DFT results

* Cu$_{6}$Sn$_{4}$Si$_{6}$P$_{12}$S in #217: r2SCAN net magnetization 0.00 μ_B/atom
* lithium lutetium titanium oxide (LiLuTiO$_{4}$) in #62: TASK calculated TASK lowest direct band gap minus fundamental band gap 0.00 eV
* Sc₈Sb₂TeSeI₈ in No. 10: r2SCAN hyperbolic bandwidth 0.63 eV, C* 13, lightness L* 47, a* value 12, b* -5, plasma energy (minimum over polarisation directions) 0.04 eV
* NaCaBrCl$_{4}$ in #62: HSEsol (remark: without LO-TO splitting) highest-frequency Γ mode without LO–TO splitting 302 cm⁻¹
* orthorhombic RuTe$_{2}$, temperature: 300, bands: hse06, carriers: electrons, doping: 19: strained cells' stresses (r²SCAN) longitudinal (P-wave) modulus fed into AMSET 216 GPa
* gallium titanium oxide (Ga$_{4}$TiO$_{8}$) in #12: r2SCAN bulk modulus 172 GPa
* InVO$_{4}$-V: HSE06 calculated smallest direct gap 3.13 eV, mass per unit volume 5.83 g/cm³, ΔE vs. competing phases 104 meV/atom [experimental value: InVO4 (phase not stated): density = 4.61 g/cm³ (crystalline phase)]
* magnesium beryllium selenide (MgBe$_{4}$Se$_{5}$) in #4: r²SCAN+rVV10 modulus of rigidity 42 GPa, tensile modulus 105 GPa